ordered Ge0.5Si0.5O2 (Cmmm, orthorhombic) by r2SCAN → lowest optical phonon at the zone centre (negative if imaginary) 196.0 cm⁻¹